Computed values

Mo(111) with adsorbed CH$_3$CO by rev-vdW-DF2 → shortest adsorbate-to-substrate C–Mo bond distance 2.12 Å, shortest adsorbate-to-substrate O–Mo bond distance 2.09 Å, longest carbon-hydrogen bond length in the adsorbate 1.11 Å, C–C bond length in the adsorbate 1.51 Å, d_C–O of the adsorbed species 1.34 Å